First-principles data

Crystal	Space group	System	Functional	Remark	Result	measured
Ca2Sn2TeSeO12	No. 5	-	PBEsol	-	atomic volume 13.1 Å³ per atom	-
FrLi2As (010)	No. 59	7.0 Å thick film	HSE06	-	calculated E_g (direct) 1.391 eV	-
ZrRuI6	No. 157	point defect Ti_Zr, 1 out of 6	SCAN+rVV10	doubtful: it includes the strain energy of another functional's geometry	substitution energy 0.99 eV	-
ZrTa5Nb4	No. 123	-	PBEsol	-	K_0 180 GPa	-
Ba2RuO2Se2 (010)	No. 12	4.0 Å thick film	HSE06	-	EA 2.86 eV	-
TaZn3	No. 194	point defect Nb_Ta (site 2 of 2), 1 out of 12	vdW-DF2	doubtful: it includes the strain energy of another functional's geometry	substitution energy -0.48 eV	-
YAgS2	-	(001)-oriented slab, roughly 12 angstroms thick, using the ordered phase's crystallographic axes, outermost sulfur atoms replaced by tellurium	PBEsol	-	ionization energy 5.55 eV	-
Al6PAs5	No. 8	-	PET-OMAD-S (machine-learned potential)	-	frequency of the lowest Γ-point optical mode (negative values denote imaginary frequencies) 69.04 1/cm	-
Sr2MgIr4Sb3	P-4m2	neutral Mg interstitial, 30-atom cell	r²SCAN	-	average DOS within approximately ±0.4 eV of the Fermi level 0.444 states/eV per atom	-
Ba3In2O5Se	No. 123	point defect Cu_i^{0}, vs. pure elements, 33 atoms/cell	HSE06	doubtful: it includes the strain energy of another functional's geometry	defect formation energy 2.48 eV	-
ZnInF5	No. 15	-	HSE06	-	calculated maximum bandgap in the neighbourhood of the Fermi energy 5.601 eV; calculated highest occupied to lowest unoccupied eigenvalue gap 5.601 eV	-
TiMo2Se6	No. 156	point defect Vac_Se^{0} (site 3 of 6), cell size N_atoms = 36	r2SCAN+rVV10	-	mean outward relaxation of the nearest neighbours around the defect -0.033 Å; displacement d_max of the most displaced host atom 0.042 Å	-
InAlN2	Cm	-	evGW@r2SCAN	-	calculated maximum bandgap in the neighbourhood of the Fermi energy 2.621 eV; calculated highest occupied to lowest unoccupied eigenvalue gap 2.621 eV	Al0.5In0.5N (alloy, wurtzite, P63mc): optical gap = 2.56 eV (film, sputtered on sapphire, degenerate n-type 10^20-10^21 cm-3, Burstein-Moss shifted)
rutile MgF2	P42/mnm	(001) surface, 13.8 Å film	LDA	-	calculated bandgap 6.15 eV	bulk MgF2 (P42/mnm): optical gap = 11.8 eV (single crystal)
chalcopyrite CuAlS2	-	point defect Hg_Cu, 25% Hg doping	r²SCAN	-	lattice parameter a 5.473 Å; lattice constant c 10.52 Å; ⟨d⟩ from the doped site to its 4 NNs 2.679 Å; lattice volume change on a per-atom basis 7.280 %	-
Sr2Pt4Zn3Al	No. 115	point defect Cu_Pt (site 2 of 3), 12.5% Cu doping	HSE06	-	average DOS within approximately ±0.4 eV of the Fermi level 0.329 states/eV per atom	-
Co4Ni	No. 87	-	PBEsol+DMFT	-	largest long-lived d-shell local moment in the paramagnetic state 0.775 μB; largest instantaneous d-shell magnetic moment 1.612 μB; mass enhancement m*/m 2.225	-
PtBr2I2	P-1	neutral I vacancy (site 1 of 2), 30-atom cell, from the pure elements	r2SCAN+D3(BJ)	-	defect formation energy 2.13 eV	-
Cs2CaCd2Te4	P-1	-	r²SCAN	-	lattice parameter a 4.655 Å; b 9.013 Å; lattice constant c 9.069 Å	-
YScO3 (001)	No. 62	5.4 Å thick film	LDA	doubtful: it includes the strain energy of another functional's geometry	surface energy per unit area 1.68 J/m²	-
IrPtTe6	No. 148	point defect Mn_Ir, 1 out of 4	PBEsol	-	average DOS within approximately ±0.4 eV of the Fermi level 0.434 states/eV per atom; DOS spin polarization near E_F -5.02 %; net spin magnetic moment per cell 1.42 μB; largest single-site spin moment (m_max) 1.616 μB	-
TiHf2NbC4	No. 10	point defect Vac_Nb^{0}, vs. pure elements, 32 atoms/cell	MACE-MPA-0 (machine-learned potential)	-	defect formation energy 7.09 eV	-
Hf5In3	No. 123	-	PBEsol	-	frequency of the lowest Γ-point optical mode (negative values denote imaginary frequencies) 42.65 1/cm	-
LaY2ScP4	No. 10	point defect Sn_P (next to 1 La, 2 Sc and 3 Y), 1 out of 16	BLYP	-	average DOS within approximately ±0.4 eV of the Fermi level 0.242 states/eV per atom	-